First-principles data

compound  space group  system  functional  remark  result
anatase TiO2  -  Sn at the Ti position, charge 0, atom: Ti with 6 O at 1.90 to 2.01 Å, 3.8 Å from the defect  r2SCAN ΔSCF  such values missed their lab check, which had only other elements  Ti 2p binding energy shift with respect to the pristine bulk -0.03 eV; initial-state contribution to the Ti 2p core-level shift relative to the perfect crystal -0.05 eV; ΔEB(Ti 2p) due to final-state effects (vs. the pristine host) 0.02 eV
TiN(001)/m-ZrO2(010)/TiN(001) (+5.5 O/nm²)  -  Ti atom (bonded to 1 O at 1.98 Å and 5 N at 2.09 to 2.14 Å; 2.2 Å from the defect's centre; in the electrode's outer plane) at an O vacancy (2.0 Å into the monoclinic ZrO2(010) from the electrode's outer plane) in a stack  r2SCAN ΔSCF  atoms' shifts narrowly missed their lab check; one small model of the interface; includes a wider rearrangement of the stack; atoms move off their sites; the defect has rebonded away from its first site  change in the same atom's Ti 2p binding energy on introducing the defect -0.53 eV
TiN(001)/m-HfO2(010)/TiN(001) (+3.7 O/nm²)  -  Ti atom (bonded to 2 O at 1.91 to 2.51 Å and 5 N at 2.11 to 2.40 Å; bonded to the added O; 0.3 Å outside the electrode's outer plane) at interstitial O (2.0 Å into the monoclinic HfO2(010) from the electrode's outer plane) in a stack  PBEsol ΔSCF on r2SCAN geometries  atoms' shifts narrowly missed their lab check; one small model of the interface; includes a wider rearrangement of the stack  change in the same atom's Ti 2p binding energy on introducing the defect 0.45 eV; Ti 2p chemical shift due to initial-state effects, relative to the same atom in the defect-free system 0.45 eV; ΔEB^final(Ti 2p), screening term only, vs. the same atom without the defect 0.00 eV
beta-Si3N4  P63/m  Ti on Si's site next to a vacancy of N, charge +1, on the N site with 3 Si at 1.73 Å, atom: Ti with 4 N at 1.86 to 2.76 Å, part of the defect  PBEsol ΔSCF on r2SCAN geometries  such values missed their lab check, which had only other elements; less sure, as charge may have moved towards the hole  Ti 2p core-level binding energy shift relative to substitutional Ti on the Si site in charge state 0 0.74 eV